First-principles data

Q: What does optB88-vdW//rev-vdW-DF2 give for Mo(C$_{6}$H$_{6}$)$_{2}$* → Mo(C$_{6}$H$_{6}$)* + C$_{6}$H$_{6}$* on Mo(321) (remark: the same calculation in rev-vdW-DF2 missed its lab check; close to its periodic image, so may depend on the cell's size; the barrier may be too low, as DFT didn't follow the whole path; DFT didn't follow the whole path; an earlier saddle may be higher)?
A: The energy of the activated complex relative to the reactant in the gas phase is -4.90 eV.

Task: estimate the optB88-vdW//rev-vdW-DF2 result for the reaction Ru(dmpd)2* → Ru(CH3C(CH)CHC(CH2)CH3)(dmpd)* + H* on Ru(0001) precovered with 5.0 O per nm² (1.59 nm² cell, dmpd: 2,4-dimethylpentadienyl) (remark: the same calculation in rev-vdW-DF2 missed its lab check on clean surfaces' barriers; any barrier to entering the layer is left out).
Answer: energy of the activated complex relative to the reactant in the gas phase -0.94 eV